Zn<sub>3</sub>In<sub>2</sub>Te<sub>6</sub> in R3 by r2SCAN meta-GGA -> aa component of the lattice thermal conductivity tensor at 300 K (BTE with r2SCAN force constants) 3.02 W/m·K, lattice thermal conductivity along the b axis at 300 K (BTE, r2SCAN) 3.02 W/m·K, r2SCAN BTE lattice thermal conductivity along c at 300 K 3.05 W/m·K, phonon mean-free-path at a normalised accumulated thermal conductivity of 0.5 at 300 K (Peierls–Boltzmann equation, r²SCAN) 93.7 nm, isotope-pure κ<sub>ph</sub> at T = 300 K, averaged over directions (BTE, r2SCAN) 3.06 W/m·K, r2SCAN BTE 4ph share of heat-carrying phonon scattering at T = 300 K 9.1 %